| Crystal | Space group | System | Theory | Remark | Surface formation energy [J/m^2] |
|---|---|---|---|---|---|
| MgPd7Sb2As2 | C2/m | (001)-oriented surface, 15.0 Å thick film | r2SCAN+SOC | doubtful: it includes the strain energy of another functional's geometry | 1.14 |